First-principles data

| compound | space group | functional | G [GPa] | Young's modulus (Y) [GPa] |
|---|---|---|---|---|
| Sr2CaCd2As2Se2 | #166 | r2SCAN+rVV10 | 33 | 81 |
| Co3Ni2Pt | C2 | r2SCAN meta-GGA | 88 | 233 |
| Sr3Ge2As4 | #2 | DFT (PBEsol) | 30 | 74 |
| CoRh2Zn | P4/mmm | r2SCAN meta-GGA | 85 | 224 |
| IrSe2 | #164 | r2SCAN meta-GGA | 26 | 69 |
| Bi10Se3 | #166 | r2SCAN+rVV10 | 13 | 35 |
| Lu4Hf3O12 | #2 | r2SCAN meta-GGA | 83 | 217 |
| Sc3Si2 | #186 | r2SCAN meta-GGA | 66 | 158 |
| Cr7C5 | #12 | r2SCAN meta-GGA | 148 | 364 |
| Ra2MnO3 | #62 | r2SCAN+U | 32 | 83 |
| Pt8PSe7 | #160 | r2SCAN meta-GGA | 21 | 55 |
| Bi2GeTe5 | #2 | r2SCAN+rVV10 | 11 | 29 |